[harmonic transition-state theory on rev-vdW-DF2] the reaction Ir(CH2CHCH2)3* → Ir(CH2CHCH2)2(CH2CCH2)* + H* on Ir(111) precovered with 5.6 CO per nm², 1.61 nm² cell (remark: this method missed its lab check on clean surfaces' barriers; the barrier may be too low, as DFT didn't follow the whole path; may be too fast, as any rise to the separated fragments isn't counted): log10 of the forward rate coefficient in s⁻¹ at 200 °C = 8.0, log10 of the forward rate coefficient in s⁻¹ at 300 °C = 8.9, log10 of the forward rate coefficient in s⁻¹ at 400 °C = 9.5
[harmonic transition-state theory on optB88-vdW//rev-vdW-DF2] the reaction Rh(cod)(Cp)* → Rh(cyclo[CH2CH2CHCHCH2CHCHCH])(Cp)* + H* on Rh(211) precovered with 11.2 H per nm², 1.78 nm² cell, cod: 1,5-cyclooctadiene (remark: the same calculation in rev-vdW-DF2 missed its lab check on clean surfaces' barriers; an adsorbate's ring lies on the surface, and has nearly left its metal; the barrier may be too high, as the path starts above the reactants' lowest state; may be too fast, as any rise to the separated fragments isn't counted): log10 of the forward rate coefficient in s⁻¹ at 200 °C = 3.7, log10 of the forward rate coefficient in s⁻¹ at 300 °C = 5.2, log10 of the forward rate coefficient in s⁻¹ at 400 °C = 6.3